melt-quenched amorphous Mo50Nb32Ni18 by r2SCAN meta-GGA (remark: a learned potential made the glass; some cells are partly ordered) → ρKG(300 K) 112 micro-ohm cm
melt-quenched amorphous Ni55Ir18P18Ta9 by r2SCAN meta-GGA (remark: a learned potential made the glass) → ρKG(300 K) 164 micro-ohm cm
melt-quenched amorphous Mo72Ti16Nb12 by r2SCAN meta-GGA (remark: a learned potential made the glass; some cells are partly ordered) → ρKG(300 K) 111 micro-ohm cm
melt-quenched amorphous W79Si21 by r2SCAN meta-GGA (remark: a learned potential made the glass; some cells are partly ordered) → ρKG(300 K) 164 micro-ohm cm
melt-quenched amorphous Zr73Al27 by r2SCAN meta-GGA (remark: a learned potential made the glass) → ρKG(300 K) 174 micro-ohm cm
melt-quenched amorphous Ni64Al20P16 by r2SCAN meta-GGA (remark: a learned potential made the glass) → ρKG(300 K) 153 micro-ohm cm
glassy W67N28P5 by r2SCAN meta-GGA (remark: a learned potential made the glass) → ρKG(300 K) 207 micro-ohm cm
melt-quenched amorphous W52Ni37Al11 by r2SCAN meta-GGA (remark: a learned potential made the glass; some cells are partly ordered) → ρKG(300 K) 151 micro-ohm cm